Simulation summary

Calculations on the reaction O-WF5* + AcOH → O-WF4(OAc)* + HF (co-reactant's ligand exchange; following O-H* + WF6 → O-WF5* + HF; the grafted W is bonded to one O of the surface) on low-cristobalite SiO2(101) carrying 4.9 single (Q³) SiOH groups per 100 Å² (lateral cell size 1.63 nm²) with r2SCAN+rVV10 (remark: charges from the smooth valence density) yield a q_Bader(reacting W) at the TS of 3.34 e, a q_Bader(reacting F) at the TS of -0.79 e and a q_Bader(reacting H) at the TS of 0.73 e.